{"formula": "B1 C1 Sc4", "sg": "P-4m2, tetragonal", "case": "2 + 2 superlattice", "xc": "DFT (r2SCAN)", "crystallographic density Dx [g/cc]": 2.951, "mean nearest-neighbour (NN) spacing [Å]": 2.329, "cell parameter a [Å]": 6.788, "unit cell dimension c [Å]": 9.900, "mean separation ⟨d⟩ between carbon and its 6 closest neighbors [Å]": 2.302, "mean separation ⟨d⟩ between boron and its 6 closest neighbors [Å]": 2.389}
{"formula": "In1 Ru1 Sn1", "sg": "P4/mbm, tetragonal", "case": "1 + 1 superlattice", "xc": "DFT (r2SCAN)", "crystallographic density Dx [g/cc]": 9.120, "mean nearest-neighbour (NN) spacing [Å]": 2.760, "cell parameter a [Å]": 6.402, "unit cell dimension c [Å]": 5.946, "mean separation ⟨d⟩ between tin and its 15 closest neighbors [Å]": 3.311, "mean separation ⟨d⟩ between indium and its 15 closest neighbors [Å]": 3.330}
{"formula": "Au1 Cu1 Ga1 La1 Sn1", "sg": "P4/nmm, tetragonal", "case": "1 + 1 superlattice", "xc": "DFT-PBEsol", "crystallographic density Dx [g/cc]": 9.511, "mean nearest-neighbour (NN) spacing [Å]": 2.665, "cell parameter a [Å]": 4.464, "unit cell dimension c [Å]": 10.30, "mean separation ⟨d⟩ between gallium and its 4 closest neighbors [Å]": 2.551, "mean separation ⟨d⟩ between tin and its 4 closest neighbors [Å]": 2.649}
{"formula": "Ir2SnGe", "sg": "P-6m2", "case": "1 + 1 superlattice", "xc": "DFT (r2SCAN)", "crystallographic density Dx [g/cc]": 13.36, "mean nearest-neighbour (NN) spacing [Å]": 2.600, "cell parameter a [Å]": 3.833, "unit cell dimension c [Å]": 5.623, "mean separation ⟨d⟩ between tin and its 6 closest neighbors [Å]": 2.667, "mean separation ⟨d⟩ between germanium and its 6 closest neighbors [Å]": 2.578}
{"formula": "Ag3 Cu3 Sn2", "sg": "P2_1/m, monoclinic", "case": "2 + 2 superlattice", "xc": "DFT (r2SCAN)", "crystallographic density Dx [g/cc]": 9.418, "mean nearest-neighbour (NN) spacing [Å]": 2.676, "cell parameter a [Å]": 5.022, "b-axis length [Å]": 5.865, "unit cell dimension c [Å]": 8.998, "lattice angle β of the conventional cell [deg]": 90.16}
{"formula": "Pb1 S1 Se1", "sg": "P2_12_12, orthorhombic", "case": "2 + 2 superlattice", "xc": "hybrid DFT (HSE06)", "crystallographic density Dx [g/cc]": 5.833, "mean nearest-neighbour (NN) spacing [Å]": 2.477, "cell parameter a [Å]": 5.563, "b-axis length [Å]": 7.160, "unit cell dimension c [Å]": 9.098, "nearest-neighbor distance averaged over Se atoms [Å]": 2.347}
{"formula": "wurtzite mercury telluride", "xc": "DFT (r2SCAN)", "crystallographic density Dx [g/cc]": 7.649, "mean nearest-neighbour (NN) spacing [Å]": 2.848, "cell parameter a [Å]": 4.644, "unit cell dimension c [Å]": 7.629, "mean separation ⟨d⟩ between mercury and its 4 closest neighbors [Å]": 2.850, "experiment": "HgTe (coloradoite, F-43m): density 8.09 g/cm³ (calculated from X-ray cell)"}
{"formula": "fluorite-type tin dioxide", "xc": "hybrid DFT (HSE06)", "crystallographic density Dx [g/cc]": 7.782, "mean nearest-neighbour (NN) spacing [Å]": 2.186, "cell parameter a [Å]": 5.048, "mean separation ⟨d⟩ between tin and its 8 closest neighbors [Å]": 2.186, "experiment": "SnO2 (tetragonal, P42/mnm): density 6.85 g/cm³ (298 K)"}
{"formula": "cadmium titanate", "sg": "R3c, rhombohedral", "xc": "hybrid DFT (HSE06)", "crystallographic density Dx [g/cc]": 6.126, "mean nearest-neighbour (NN) spacing [Å]": 1.935, "cell parameter a [Å]": 5.349, "unit cell dimension c [Å]": 13.67, "mean separation ⟨d⟩ between cadmium and its 6 closest neighbors [Å]": 2.357, "experiment": "CdTiO3 (perovskite, Pnma): density 6.32 g/cm³"}
{"formula": "Bi1 Ru1", "sg": "Pnma, orthorhombic", "xc": "DFT (r2SCAN)", "crystallographic density Dx [g/cc]": 12.51, "mean nearest-neighbour (NN) spacing [Å]": 2.706, "cell parameter a [Å]": 5.911, "b-axis length [Å]": 4.058, "unit cell dimension c [Å]": 6.862, "mean separation ⟨d⟩ between bismuth and its 6 closest neighbors [Å]": 2.764}
{"formula": "Ge2SnPbC2", "sg": "Pmm2", "case": "2 + 2 superlattice", "xc": "DFT-PBEsol", "remark": "doubtful: the cells may differ in a second way, such as a distortion that only some of them made, so their differences needn't come from the stated change", "crystallographic density Dx [g/cc]": 7.032, "mean nearest-neighbour (NN) spacing [Å]": 2.084, "cell parameter a [Å]": 3.391, "b-axis length [Å]": 3.416, "unit cell dimension c [Å]": 20.19, "mean separation ⟨d⟩ between tin and its 2 closest neighbors [Å]": 2.159}
{"formula": "Au3 Mg2 Pd3", "sg": "Pmm2, orthorhombic", "case": "1 + 1 superlattice", "xc": "DFT (r2SCAN)", "crystallographic density Dx [g/cc]": 12.23, "mean nearest-neighbour (NN) spacing [Å]": 2.817, "cell parameter a [Å]": 4.606, "b-axis length [Å]": 5.705, "unit cell dimension c [Å]": 4.952, "mean separation ⟨d⟩ between palladium and its 12 closest neighbors [Å]": 2.842}
{"formula": "Cu1 Ta5", "sg": "P4/mmm, tetragonal", "xc": "DFT (r2SCAN)", "crystallographic density Dx [g/cc]": 15.78, "mean nearest-neighbour (NN) spacing [Å]": 2.789, "cell parameter a [Å]": 3.301, "unit cell dimension c [Å]": 9.349, "mean separation ⟨d⟩ between tantalum and its 14 closest neighbors [Å]": 3.002}
{"formula": "Al3 Co4 Ga3 Pt2", "sg": "Pmmm, orthorhombic", "case": "2 + 2 superlattice", "xc": "DFT (r2SCAN)", "crystallographic density Dx [g/cc]": 10.18, "mean nearest-neighbour (NN) spacing [Å]": 2.499, "cell parameter a [Å]": 2.793, "b-axis length [Å]": 9.591, "unit cell dimension c [Å]": 11.16, "mean separation ⟨d⟩ between gallium and its 13 closest neighbors [Å]": 2.653}
{"formula": "ordered Ba0.5Sr0.5O2", "sg": "C2/m, monoclinic", "case": "1 + 1 superlattice", "xc": "hybrid DFT (HSE06)", "crystallographic density Dx [g/cc]": 5.223, "mean nearest-neighbour (NN) spacing [Å]": 1.861, "cell parameter a [Å]": 7.760, "b-axis length [Å]": 3.658, "unit cell dimension c [Å]": 7.368, "lattice angle β of the conventional cell [deg]": 118.5}
{"formula": "Ag1 C4 Cu1 N6", "sg": "C2/m, monoclinic", "case": "1 + 1 superlattice", "xc": "HSE06+D3", "crystallographic density Dx [g/cc]": 2.805, "mean nearest-neighbour (NN) spacing [Å]": 1.309, "cell parameter a [Å]": 6.286, "b-axis length [Å]": 3.594, "unit cell dimension c [Å]": 15.91, "lattice angle β of the conventional cell [deg]": 91.70}
{"formula": "Ge1 Li2 Lu2 Pd2 Si1", "sg": "R3m, rhombohedral", "case": "2 + 2 superlattice", "xc": "hybrid DFT (HSE06)", "crystallographic density Dx [g/cc]": 8.660, "mean nearest-neighbour (NN) spacing [Å]": 2.744, "cell parameter a [Å]": 4.513, "unit cell dimension c [Å]": 44.19, "mean separation ⟨d⟩ between germanium and its 8 closest neighbors [Å]": 2.770, "mean separation ⟨d⟩ between silicon and its 8 closest neighbors [Å]": 2.756}
{"formula": "Al2 Mg4 Ni1 Pd1", "sg": "P-6m2, hexagonal", "case": "1 + 1 superlattice", "xc": "DFT (r2SCAN)", "crystallographic density Dx [g/cc]": 3.789, "mean nearest-neighbour (NN) spacing [Å]": 2.644, "cell parameter a [Å]": 4.330, "unit cell dimension c [Å]": 8.537, "mean separation ⟨d⟩ between palladium and its 11 closest neighbors [Å]": 2.790, "mean separation ⟨d⟩ between nickel and its 11 closest neighbors [Å]": 2.750}
{"formula": "Al4 Cr1 Ti4 W1", "sg": "P4/m, tetragonal", "xc": "DFT-PBEsol", "crystallographic density Dx [g/cc]": 5.591, "mean nearest-neighbour (NN) spacing [Å]": 2.599, "cell parameter a [Å]": 6.904, "unit cell dimension c [Å]": 3.335, "mean separation ⟨d⟩ between aluminum and its 9 closest neighbors [Å]": 2.665}
{"formula": "YTaO4", "sg": "Cmc21", "xc": "hybrid DFT (HSE06)", "crystallographic density Dx [g/cc]": 7.014, "mean nearest-neighbour (NN) spacing [Å]": 1.994, "cell parameter a [Å]": 3.838, "b-axis length [Å]": 15.24, "unit cell dimension c [Å]": 5.404, "mean separation ⟨d⟩ between yttrium and its 9 closest neighbors [Å]": 2.587, "experiment": "YTaO4 (phase not stated): density 7.5 g/cm³ (Nb-activated phosphor)"}
{"formula": "Ba1 Ca1 Cu1 Li1 O4", "sg": "Pmmm, orthorhombic", "case": "1 + 1 superlattice", "xc": "hybrid DFT (HSE06)", "crystallographic density Dx [g/cc]": 4.868, "mean nearest-neighbour (NN) spacing [Å]": 2.076, "cell parameter a [Å]": 3.430, "b-axis length [Å]": 5.478, "unit cell dimension c [Å]": 5.661, "mean separation ⟨d⟩ between calcium and its 8 closest neighbors [Å]": 2.541}
{"formula": "Cl2 La1 Pr1 S2", "sg": "P4mm, tetragonal", "case": "1 + 1 superlattice", "xc": "DFT-PBEsol", "crystallographic density Dx [g/cc]": 5.165, "mean nearest-neighbour (NN) spacing [Å]": 2.838, "cell parameter a [Å]": 4.213, "unit cell dimension c [Å]": 7.513, "mean separation ⟨d⟩ between praseodymium and its 9 closest neighbors [Å]": 2.956, "mean separation ⟨d⟩ between lanthanum and its 9 closest neighbors [Å]": 2.976}
{"formula": "Zr2Co2Pd", "sg": "Immm", "xc": "DFT (r2SCAN)", "crystallographic density Dx [g/cc]": 8.508, "mean nearest-neighbour (NN) spacing [Å]": 2.412, "cell parameter a [Å]": 4.134, "b-axis length [Å]": 5.255, "unit cell dimension c [Å]": 7.309, "mean separation ⟨d⟩ between palladium and its 4 closest neighbors [Å]": 2.587}
{"formula": "CoNiSi2", "sg": "Pmm2", "case": "1 + 1 superlattice", "xc": "DFT-PBEsol", "crystallographic density Dx [g/cc]": 6.513, "mean nearest-neighbour (NN) spacing [Å]": 2.336, "cell parameter a [Å]": 2.850, "b-axis length [Å]": 3.306, "unit cell dimension c [Å]": 4.703, "mean separation ⟨d⟩ between nickel and its 10 closest neighbors [Å]": 2.471}
{"formula": "Ag1 Cd1 Rb1 Se2", "sg": "I-4m2, tetragonal", "xc": "hybrid DFT (HSE06)", "crystallographic density Dx [g/cc]": 5.455, "mean nearest-neighbour (NN) spacing [Å]": 2.935, "cell parameter a [Å]": 4.390, "unit cell dimension c [Å]": 14.65, "mean separation ⟨d⟩ between rubidium and its 8 closest neighbors [Å]": 3.701}
{"formula": "Co2 Ge1 Y1", "sg": "Cmcm, orthorhombic", "xc": "DFT-PBEsol", "crystallographic density Dx [g/cc]": 7.441, "mean nearest-neighbour (NN) spacing [Å]": 2.433, "cell parameter a [Å]": 3.906, "b-axis length [Å]": 16.68, "unit cell dimension c [Å]": 3.829, "mean separation ⟨d⟩ between germanium and its 5 closest neighbors [Å]": 2.329}
{"formula": "Hf1 Ir1 Ni1 Si3", "sg": "R3m, rhombohedral", "xc": "DFT (r2SCAN)", "crystallographic density Dx [g/cc]": 9.088, "mean nearest-neighbour (NN) spacing [Å]": 2.402, "cell parameter a [Å]": 3.972, "unit cell dimension c [Å]": 20.60, "mean separation ⟨d⟩ between iridium and its 8 closest neighbors [Å]": 2.503}
{"formula": "YGe2", "sg": "I41/amd", "xc": "DFT (r2SCAN)", "crystallographic density Dx [g/cc]": 5.991, "mean nearest-neighbour (NN) spacing [Å]": 2.703, "cell parameter a [Å]": 3.968, "unit cell dimension c [Å]": 16.48, "mean separation ⟨d⟩ between germanium and its 3 closest neighbors [Å]": 2.535, "experiment": "a = 4.064, c = 13.669 Å (ThSi2 type, powder X-ray diffraction)"}
{"formula": "cesium tin iodide", "sg": "R3m, rhombohedral", "xc": "DFT-PBEsol", "remark": "doubtful: the k-mesh, or the interpolation on it, may be too coarse", "crystallographic density Dx [g/cc]": 4.492, "mean nearest-neighbour (NN) spacing [Å]": 3.257, "cell parameter a [Å]": 8.683, "unit cell dimension c [Å]": 10.74, "mean separation ⟨d⟩ between tin and its 3 closest neighbors [Å]": 3.043}
{"formula": "Fe1 Se2 Zr6", "sg": "P-62m, hexagonal", "xc": "DFT (r2SCAN)", "crystallographic density Dx [g/cc]": 7.258, "mean nearest-neighbour (NN) spacing [Å]": 2.736, "cell parameter a [Å]": 7.547, "unit cell dimension c [Å]": 3.530, "mean separation ⟨d⟩ between zirconium and its 2 closest neighbors [Å]": 2.718}
{"formula": "Ta2NbW3", "sg": "R-3m", "xc": "DFT (r2SCAN)", "crystallographic density Dx [g/cc]": 15.84, "mean nearest-neighbour (NN) spacing [Å]": 2.797, "cell parameter a [Å]": 5.285, "unit cell dimension c [Å]": 13.08, "mean separation ⟨d⟩ between tungsten and its 6 closest neighbors [Å]": 2.649}
{"formula": "Cr2Ir2CoNi", "sg": "P-1", "case": "2 + 2 superlattice", "xc": "DFT (r2SCAN)", "crystallographic density Dx [g/cc]": 14.06, "mean nearest-neighbour (NN) spacing [Å]": 2.496, "cell parameter a [Å]": 4.456, "b-axis length [Å]": 4.478, "unit cell dimension c [Å]": 8.266, "mean separation ⟨d⟩ between nickel and its 12 closest neighbors [Å]": 2.565}